DFT results

4H-SiC [P63mc], complex of a C interstitial and a vanadium-on-Si substitution, 4H polytype, charge 0, spin 1/2, on the quasi-cubic site of Si, about Cs symmetry, nucleus: Si with 4 C at 1.84 to 1.90 Å, 3.13 Å from the atom with the most spin, mean of 2 alike by r2SCAN on HSE06 geometries (remark: the isotropic part lacks core polarization) → isotropic ²⁹Si hyperfine coupling a -16.5 MHz, axial ²⁹Si hyperfine coupling b (A∥ = a + 2b) -0.77 MHz
Si, complex of an interstitial Fe atom and a substitutional Au dopant (Fe_i–Au_Si), charge 0, spin 3/2, about Cs symmetry, nucleus: Si with 3 Si at 2.34 to 2.39 Å, 1 Au at 2.47 Å and 1 Fe at 2.57 Å, 2.57 Å from the atom with the most spin, mean of 2 alike by HSE06 hybrid DFT (remark: the isotropic part lacks core polarization) → isotropic ²⁹Si hyperfine coupling a 9.53 MHz, axial ²⁹Si hyperfine coupling b (A∥ = a + 2b) 3.14 MHz